4H-SiC [P63mc], Be on Si's site next to Ti on Si's site, 4H polytype, charge -1, spin 1/2, on the hexagonal site of Si and the quasi-cubic site of Si, about C1 symmetry, nucleus: Si with 4 C at 1.86 to 1.90 Å, 1.86 Å from the atom with the most spin, the highest in isotropic coupling's size of 3 such / HSE06 hybrid DFT (remark: the isotropic part lacks core polarization) / isotropic ²⁹Si hyperfine coupling a 27.5 MHz / axial ²⁹Si hyperfine coupling b (A∥ = a + 2b) -0.88 MHz
diamond cubic Si [Fd-3m], Au on Si's site next to interstitial Fe, charge -1, spin 2, about Cs symmetry, nucleus: Si with 4 Si at 2.34 to 2.41 Å and 1 Fe at 2.57 Å, 2.57 Å from the atom with the most spin / HSE06 hybrid DFT (remark: the ground state is unsure; the isotropic part lacks core polarization) / isotropic ²⁹Si hyperfine coupling a -6.40 MHz / axial ²⁹Si hyperfine coupling b (A∥ = a + 2b) 0.50 MHz